Computed values

Y2Sc2AlN5 in No. 160 / PBE (remark: doubtful: it includes the strain energy of another functional's geometry) / heat of formation: -1.56 eV atom⁻¹
Co3Ru in No. 221 / AM05 (remark: doubtful: it includes the strain energy of another functional's geometry) / heat of formation: 0.15 eV atom⁻¹
potassium yttrium tetrafluoride in No. 166 / SevenNet-l3i5 (machine-learned potential) / heat of formation: -3.75 eV atom⁻¹
MgZnAl4O8 in No. 216 / MACE-MPA-0 (machine-learned potential) / heat of formation: -2.96 eV atom⁻¹
ScGaO3 in No. 155 / PBEsol / heat of formation: -2.74 eV atom⁻¹
Cd2AsP3 in No. 5 / PBEsol / heat of formation: -0.09 eV atom⁻¹
titanium(III) oxybromide in No. 59, atomically thin sheet, 1 monolayer / r²SCAN+rVV10 / heat of formation: -2.46 eV atom⁻¹
LuAsS4 in No. 141 / PBEsol / heat of formation: -0.78 eV atom⁻¹
BiSbSe2Te in R3m, sheet, 1 layer / r²SCAN+D4 (remark: doubtful: it includes the strain energy of another functional's geometry) / heat of formation: -0.22 eV atom⁻¹
Y2GeSiO7 in No. 8 / SevenNet-0 (machine-learned potential) / heat of formation: -2.95 eV atom⁻¹
Ca2CrWO8 in No. 119 / PBE / heat of formation: -2.52 eV atom⁻¹
SnAl2 in No. 180 / PBEsol / heat of formation: 0.15 eV atom⁻¹
corundum-type diindium trioxide in No. 167 / PBEsol (remark: doubtful: it includes the strain energy of another functional's geometry) / heat of formation: -1.63 eV atom⁻¹; vs observed: formation enthalpy -925.92 kJ/mol (α, 298 K)
WC-type molybdenum monophosphide / LDA / heat of formation: -0.77 eV atom⁻¹
Ga4Al3InSb8 in No. 156 / PBE / heat of formation: -0.14 eV atom⁻¹
ZrTaC2 in No. 166 / LDA (remark: doubtful: it includes the strain energy of another functional's geometry) / heat of formation: -0.91 eV atom⁻¹
TeSe5 in No. 1 / PBE / heat of formation: 0.00 eV atom⁻¹
cubic tripotassium antimonide / PET-MAD-S 1.6 (machine-learned potential) / heat of formation: -0.56 eV atom⁻¹; vs observed: K3Sb (phase not stated): formation enthalpy -188.4 kJ/mol
TiTaNbC3 in P3m1 / PBE (remark: doubtful: it includes the strain energy of another functional's geometry) / heat of formation: -0.78 eV atom⁻¹
1T-stannic selenide in No. 164 / PBE+D3 (remark: doubtful: it includes the strain energy of another functional's geometry) / heat of formation: -0.31 eV atom⁻¹; vs observed: formation enthalpy -124.7 kJ/mol (298 K)
Rb2BiAsO6 in Fm-3m / PBEsol / heat of formation: -1.18 eV atom⁻¹
Zr5Al2C3 in No. 166 / PBEsol / heat of formation: -0.77 eV atom⁻¹
AuCuSn2 in P-6m2 / r2SCAN (remark: doubtful: it includes the strain energy of another functional's geometry) / heat of formation: -0.07 eV atom⁻¹
TiVO4 in No. 65 / PW91 (remark: doubtful: it includes the strain energy of another functional's geometry) / heat of formation: -2.78 eV atom⁻¹
Ba2HfZrO6 in P4/mmm / PBEsol / heat of formation: -3.44 eV atom⁻¹
AuGaPAs in No. 160 / PET-OMAD-S (machine-learned potential) / heat of formation: -0.04 eV atom⁻¹
TaNSe in No. 14 / PBEsol / heat of formation: -0.80 eV atom⁻¹
Ge3C5 in No. 215 / PBE / heat of formation: 0.68 eV atom⁻¹
SnGe4 in No. 12 / PBE / heat of formation: 0.03 eV atom⁻¹
Al3Se2S, atomically thin sheet / PBE / heat of formation: -0.77 eV atom⁻¹
TiWO4 in No. 7 / PBEsol / heat of formation: -2.46 eV atom⁻¹
Pt2CuAl6 in No. 164 / PET-MAD-S 1.6 (machine-learned potential) / heat of formation: -0.70 eV atom⁻¹